{"formula": "TiPt2Al", "sg": "P4/mmm", "case": "neutral Al-on-Ti antisite, under -1% of biaxial strain in the (001) plane, 48-atom cell, from the pure elements", "xc": "optB88-vdW", "remark": "doubtful: it includes the strain energy of another functional's geometry", "defect formation enthalpy ΔH_f [eV]": 0.5}
{"formula": "TiAgCuAl9", "sg": "#99", "case": "neutral Al vacancy (next to 2 Ag, 8 Al and 2 Cu), 24-atom cell, μ_i = μ_i(pure element)", "xc": "DFT-LDA", "remark": "doubtful: it includes the strain energy of another functional's geometry", "defect formation enthalpy ΔH_f [eV]": 0.6}
{"formula": "CaI2", "sg": "R-3m", "case": "neutral Ca interstitial, 36-atom cell, I-rich", "xc": "rVV10", "defect formation enthalpy ΔH_f [eV]": 7.1}
{"formula": "Cs3SnPSe7", "sg": "#2", "case": "neutral Se vacancy (site 4 of 7), 24-atom cell, μ_i = μ_i(pure element)", "xc": "SCAN+rVV10", "remark": "doubtful: it includes the strain energy of another functional's geometry", "defect formation enthalpy ΔH_f [eV]": 0.8}
{"formula": "PdSnSe4", "sg": "#12", "case": "neutral Sn on the Se site (next to 1 Pd and 2 Sn), 36-atom cell, μ_i = μ_i(pure element)", "xc": "HSE06+D3(BJ)", "remark": "doubtful: it includes the strain energy of another functional's geometry", "defect formation enthalpy ΔH_f [eV]": 0.9}
{"formula": "strontium carbonate", "sg": "#44", "case": "neutral O vacancy (4-fold site), 30-atom cell, μ_i = μ_i(pure element)", "xc": "DFT-LDA", "remark": "doubtful: it includes the strain energy of another functional's geometry", "defect formation enthalpy ΔH_f [eV]": 5.2}
{"formula": "Hf3Sn2Se5Te5", "sg": "P1", "case": "neutral Te interstitial, 30-atom cell, from the pure elements", "xc": "SevenNet-0 (machine-learned potential)", "remark": "doubtful: it includes the strain energy of another functional's geometry", "defect formation enthalpy ΔH_f [eV]": 1.2}
{"formula": "ordered Cd0.875Zn0.125S", "sg": "#44", "case": "neutral S vacancy (next to 5 Cd and 1 Zn), 32-atom cell, μ_i = μ_i(pure element)", "xc": "HSE", "remark": "doubtful: it includes the strain energy of another functional's geometry", "defect formation enthalpy ΔH_f [eV]": 2.1}
{"formula": "MgMn2Cl6", "sg": "#12", "case": "neutral interstitial Cu atom, 36-atom cell, μ_i = μ_i(pure element)", "xc": "SevenNet-l3i5 (machine-learned potential)", "remark": "not the ground state; doubtful: it includes the strain energy of another functional's geometry", "defect formation enthalpy ΔH_f [eV]": 1.0}
{"formula": "Bi2Sb4Se4Te5", "sg": "#1", "case": "neutral Te vacancy (site 2 of 5), 30-atom cell, μ_i = μ_i(pure element)", "xc": "DFT-LDA", "remark": "doubtful: it includes the strain energy of another functional's geometry", "defect formation enthalpy ΔH_f [eV]": 2.0}
{"formula": "Pt2CuIn", "sg": "I4/mmm", "case": "neutral Cu-on-Pt antisite, 32-atom cell, from the pure elements", "xc": "GGA-PBEsol", "defect formation enthalpy ΔH_f [eV]": 0.6}
{"formula": "Co7Cu", "sg": "#225", "case": "neutral Co on the Cu site, Cu-rich environment, 32 atoms per supercell", "xc": "mBEEF", "remark": "doubtful: it includes the strain energy of another functional's geometry", "defect formation enthalpy ΔH_f [eV]": -0.9}
{"formula": "Pt3CuAl2", "sg": "#123", "case": "neutral Cu on the Al site, 24-atom cell, μ_i = μ_i(pure element)", "xc": "MACE-MPA-0 (machine-learned potential)", "defect formation enthalpy ΔH_f [eV]": 1.2}
{"formula": "BaPtP2", "sg": "#10", "case": "neutral P vacancy, 32-atom cell, μ_i = μ_i(pure element)", "xc": "optPBE-vdW", "remark": "doubtful: it includes the strain energy of another functional's geometry", "defect formation enthalpy ΔH_f [eV]": 1.9}
{"formula": "Cs2Tl3Br5", "sg": "#12", "case": "neutral interstitial F atom, 30-atom cell, μ_i = μ_i(pure element)", "xc": "PET-MAD-S 1.6 (machine-learned potential)", "defect formation enthalpy ΔH_f [eV]": -2.4}
{"formula": "Pd9Ni2Au", "sg": "#123", "case": "neutral Au vacancy, 48-atom cell, μ_i = μ_i(pure element)", "xc": "r²SCAN", "defect formation enthalpy ΔH_f [eV]": 1.5}